Computed values

| Crystal | Space group | Method | Calculated E_gap [eV] | observed |
|---|---|---|---|---|
| Ti₂CdMgO₆ | R3, no. 146 | DFT-HSE06 | 4.90 | - |
| Ge3F8 | C2/m | DD-r2SCANH with spin-orbit coupling | 8.06 | - |
| double perovskite YBa₂SbO₆ | - | G0W0 with spin-orbit coupling | 6.33 | - |
| CdHgSiTe₄ | I4̄, no. 82 | GW (G₀W₀@r2SCAN) | 1.88 | - |
| VBaLiO₄ | I4̄, no. 82 | DFT-HSE06 | 5.54 | - |
| β-SnS | Cmcm, no. 63 | DFT-HSE06 | 0.50 | SnS (orthorhombic, distorted NaCl): band gap = 1.09 eV (300 K, direct) |
| Li2Se | P4/nmm | DFT-r2SCAN | 3.48 | - |
| La₂NBrCl₂ | C2/c, no. 15 | DFT-r2SCAN | 3.80 | - |